Si(100)-(2×1), with one Cl on each dimer atom, reaction Cl* + Si3H8 → SiH3* + SiH2(SiH3)Cl, 1.18 nm² cell, gas at 10 Pa by transition-state theory on ωB97M-V//r2SCAN+rVV10 (remark: r2SCAN+rVV10 missed its lab check on sticking probabilities; a higher saddle may lie on the way; a lower path may exist; other bonds change too; the saddle covers only part of the step) -> log10 of the rate constant of the reaction from the adsorbed state in s⁻¹ (250 °C) -4.2
methylated amorphous SiO2 (a model of SiOCH), with 2.8 Si-CH3 and 1.4 OH per nm², carrying the product of O-H* + Mo(PhEt)2 → O-Mo(PhEt)(PhEt·H)*, reaction Mo(PhEt)(PhEt·H)* + H2 → Mo(PhEt·H)(H2)* + PhEt (with the co-reactant's H-H bond parted), 1.45 nm² cell, gas at 10 Pa by transition-state theory on rev-vdW-DF2//r2SCAN+rVV10 (remark: not checked against measurements; a lower path may exist; an approximate top, which may be no true saddle; its electronic state is in doubt; one patch of a glass that a learned potential made; the precursor's own reaction is doubtful; the slab may have a lower form; with estimated vibrations) -> log10 of the rate constant of the reaction from the adsorbed state in s⁻¹ (250 °C) -2.3
OH-terminated amorphous HfO2 (6.7 OH nm⁻²), reaction O-H* + Si3H8 → O-SiH2(SiH3)* + SiH4, 1.19 nm² cell, gas at 10 Pa by transition-state theory on ωB97M-V//r2SCAN+rVV10 (remark: r2SCAN+rVV10 missed its lab check on sticking probabilities; one patch of a glass that a learned potential made; with estimated vibrations) -> log10 of the rate constant of the reaction from the adsorbed state in s⁻¹ (250 °C) -0.3
amorphous Si3N4 with 4.3 NH2 and 4.3 NH per nm², reaction [C7H5O2]* + MoO2Cl2 → Cl* + [C7H5O2]MoO2Cl at a full inhibitor layer of benzoic acid (bound by PhCOOH + NH2* → C7H5O2* + NH3; 4.3 per nm²), less one molecule per cell,, 1.16 nm² cell, gas at 10 Pa by transition-state theory on rev-vdW-DF2//r2SCAN+rVV10 (remark: not checked against measurements; an unconfirmed saddle; its edge-sharing tetrahedra may be unusually reactive; one patch of a glass that a learned potential made; the slab has a lower form; with estimated vibrations) -> log10 of the rate constant of the reaction from the adsorbed state in s⁻¹ (400 °C) -2.2
clean W(110) surface, reaction HfI4 → HfI4* (between the inhibitors) at a full inhibitor layer of pyridine (bound by pyridine → C5H4N* + ½ H2; 4.7 per nm²), less one molecule per cell,, 1.48 nm² cell, gas at 10 Pa by transition-state theory on optB88-vdW//r2SCAN+rVV10 (remark: not checked against measurements; from a constrained structure, not a true saddle; the inhibitors move aside, over an unknown barrier; the top may be a constrained point on the way into the layer; with estimated vibrations) -> log10 of the rate constant of the reaction from the adsorbed state in s⁻¹ (250 °C) 9.8
clean TiN(100), reaction [C6H6N]* + Mo(cht)(CO)3 → [C6H6N]Mo(cht)(CO)2* + CO (Mo(cht)(CO)3 = tricarbonyl(cycloheptatriene)molybdenum) at a full inhibitor layer of aniline (bound by aniline → C6H6N* + ½ H2; 4.5 per nm²), 1.78 nm² cell, gas at 10 Pa by transition-state theory on rev-vdW-DF2//r2SCAN+rVV10 (remark: not checked against measurements; from a constrained structure, not a true saddle; with estimated vibrations) -> log10 of the rate constant of the reaction from the adsorbed state in s⁻¹ (250 °C) -40.7
OH-terminated amorphous Al2O3 (7.2 OH nm⁻²), reaction Ru(acac)3 → Ru(acac)2* + acac* (Ru(acac)3 = tris(acetylacetonato)ruthenium), 2.22 nm² cell, gas at 10 Pa by transition-state theory on HSE06-D3(BJ)//r2SCAN+rVV10 (remark: r2SCAN+rVV10 missed its lab check on sticking probabilities; a lower, reacted state exists; one patch of a glass that a learned potential made; the slab has a lower form; with estimated vibrations) -> log10 of the rate constant of the reaction from the adsorbed state in s⁻¹ (250 °C) -7.3
clean Cu(111) surface, reaction HfCp(NMe2)3 → Hf(C5H5)(NMe2)2* + NMe2* (HfCp(NMe2)3 = (cyclopentadienyl)tris(dimethylamido)hafnium) at a full inhibitor layer of butyltrihydroxysilane (bound by Si(nBu)(OH)3 → SiC4H11O3* + ½ H2; 5.4 per nm²), less one molecule per cell,, 1.48 nm² cell, gas at 10 Pa by transition-state theory on optB88-vdW//r2SCAN+rVV10 (remark: not checked against measurements; a surface atom is drawn up, over an unknown barrier; from a constrained structure, not a true saddle; the inhibitors move aside, over an unknown barrier; the reference layer relaxed to a lower form; with estimated vibrations) -> log10 of the rate constant of the reaction from the adsorbed state in s⁻¹ (250 °C) -27.6